DFT results

antiparallel HfS<sub>2</sub>/ZrS<sub>2</sub> heterobilayer with AbC AcB stacking (HfS<sub>2</sub> on top), sites lettered from the bottom, anions in capitals, strained to a common lattice by rev-vdW-DF2 (remark: not checked against measurements) => valence band maximum relative to the vacuum above -6.484 eV, conduction band minimum relative to the vacuum above -5.453 eV